DFT results

With rev-vdW-DF2, we obtain for SiMe3(NHSiMe3) adsorbed on bare Ru(0001) (coverage 0.99 per nm², intact) (remark: at best metastable, as a reacted form is lower in r2SCAN+rVV10) a shortest bond from adsorbate H to surface Ru of 2.02 Å.